DFT results

r2SCAN+rVV10 run on M-phase (P21/c) Hf0.5Zr0.5O2 (001) film with 12 layers of metal ions and vacuum on both sides, Hf and Zr in alternate planes, bare (remark: not checked against measurements) finished: in-plane surface stress τ in the direction of the 5.11 Å cell vector (positive in tension) = 3.07 N/m, diagonal component of the surface stress tensor perpendicular to the 5.11 Å lattice vector (tension taken as positive) = 4.48 N/m, shear surface stress along the 5.11 Å cell edge (absolute value) = 5.47 N/m